| crystal | system | theory | remark | mean F-Al ICOHP (added F bonded to 1 Al) [eV] | mean F-Al bond order ICOBI (added F bonded to 1 Al) |
|---|---|---|---|---|---|
| initially clean α-Al2O3(1-102) surface after adsorption of 1.6 HF molecules per nm² | 1.22 nm² cell | r2SCAN+rVV10 | from a provisional projection | -6.95 | 0.52 |